DFT results

## GaMn2V (Fm-3m, cubic), (1 1 0) face, slab thickness = 8.1 Å
PBEsol+DMFT results
largest lasting moment of a d shell in the paramagnet: 3.318 μB
largest instantaneous moment of a d shell: 3.523 μB

## K2NiF4-type VSr2O4
PBEsol+DMFT results
largest lasting moment of a d shell in the paramagnet: 0.691 μB
largest instantaneous moment of a d shell: 1.577 μB